With GGA-PBEsol, we obtain for LaLuO3 (lanthanum lutetium oxide) (Imma) an electron effective mass m* of 0.77 m0.
Calculations on Sr2SiGeH12 (R-3m) (-1.2% biaxial strain in the (0001) plane) with GLLB-SC yield an electron effective mass m* of 0.35 m0.
With HSE, we obtain for RbCsH2Cl4 (I422) (at 1 GPa) an electron effective mass m* of 0.43 m0.
Calculations on C6H13ClN2 (Cmc21) (at 3 GPa) with r2SCAN+D4 yield an electron effective mass m* of 1.05 m0.